GGA-PBEsol run on VP2 [C2/m] finished: mean distance from the V site to its 11 nearest neighbours = 2.585 Å